DFT results

Formula & Symmetry & Theory & Result \\
\hline
GdFeO3-type O3VY & - & r²SCAN & elongation of the equilibrium shape 1.04; flatness of the equilibrium shape 1.058; mean surface energy of the equilibrium shape 1.52 J/m²; formation energy of a 5 nm particle -3.165 eV per atom; sphericity of the equilibrium shape 0.93 \\
TiIrGe & Pnma & r²SCAN & elongation of the equilibrium shape 1.03; flatness of the equilibrium shape 1.1; share of the equilibrium shape on its main form of face 39 %; mean surface energy of the equilibrium shape 1.71 J/m²; formation energy of a 5 nm particle -0.569 eV per atom; sphericity of the equilibrium shape 0.94 \\
RhCu2Zn5 & I4/mmm & r²SCAN+rVV10 & elongation of the equilibrium shape 1.02; flatness of the equilibrium shape 1; mean surface energy of the equilibrium shape 1.60 J/m²; formation energy of a 5 nm particle -0.080 eV per atom; sphericity of the equilibrium shape 0.93 \\
rhodium bismuth sulfide Rh3Bi2S2 & C2/m & r²SCAN+rVV10 & elongation of the equilibrium shape 1.16; flatness of the equilibrium shape 2.189; share of the equilibrium shape on its main form of face 47 %; mean surface energy of the equilibrium shape 0.68 J/m²; formation energy of a 5 nm particle -0.306 eV per atom; sphericity of the equilibrium shape 0.81 \\
magnesium rhodium silicide MgRhSi & Pnma & r²SCAN+rVV10 & elongation of the equilibrium shape 1.12; flatness of the equilibrium shape 1.09; share of the equilibrium shape on its main form of face 35 %; mean surface energy of the equilibrium shape 1.61 J/m²; formation energy of a 5 nm particle -0.541 eV per atom; sphericity of the equilibrium shape 0.95 \\
zinc beryllium selenide ZnBeSe2 & I-42d & r²SCAN+rVV10 & elongation of the equilibrium shape 1; flatness of the equilibrium shape 1.015; share of the equilibrium shape on its main form of face 67 %; mean surface energy of the equilibrium shape 0.62 J/m²; formation energy of a 5 nm particle -0.777 eV per atom; sphericity of the equilibrium shape 0.90 \\
orthorhombic perovskite scandium chromite & - & r²SCAN & elongation of the equilibrium shape 1.007; flatness of the equilibrium shape 1.1; mean surface energy of the equilibrium shape 1.74 J/m²; formation energy of a 5 nm particle -2.988 eV per atom; sphericity of the equilibrium shape 0.92 \\
radium tantalum selenide RaTaSe3 & P6_3/mmc & r²SCAN+rVV10 & elongation of the equilibrium shape 1.75; flatness of the equilibrium shape 1; share of the equilibrium shape on its main form of face 61 %; mean surface energy of the equilibrium shape 0.49 J/m²; formation energy of a 5 nm particle -1.420 eV per atom; sphericity of the equilibrium shape 0.89 \\
yttrium aluminum nitride Y3AlN2 & P6_3/mmc & r²SCAN & elongation of the equilibrium shape 1.41; flatness of the equilibrium shape 1; share of the equilibrium shape on its main form of face 51 %; mean surface energy of the equilibrium shape 1.24 J/m²; formation energy of a 5 nm particle -1.174 eV per atom; sphericity of the equilibrium shape 0.93 \\
strontium rhodium oxide Sr6Rh5O15 & R32 & r²SCAN & elongation of the equilibrium shape 1.93; flatness of the equilibrium shape 1; share of the equilibrium shape on its main form of face 64 %; mean surface energy of the equilibrium shape 1.01 J/m²; formation energy of a 5 nm particle -1.876 eV per atom \\
nickel zinc boride Ni2ZnB & C2/m & r²SCAN+rVV10 & elongation of the equilibrium shape 1.06; flatness of the equilibrium shape 1.05; share of the equilibrium shape on its main form of face 19 %; mean surface energy of the equilibrium shape 2.237 J/m²; formation energy of a 5 nm particle -0.119 eV per atom; sphericity of the equilibrium shape 0.95 \\
magnesium selenite (MgSeO3) & Pnma & r²SCAN & elongation of the equilibrium shape 1.02; flatness of the equilibrium shape 1.48; share of the equilibrium shape on its main form of face 42 %; mean surface energy of the equilibrium shape 0.47 J/m²; formation energy of a 5 nm particle -1.718 eV per atom; sphericity of the equilibrium shape 0.84 \\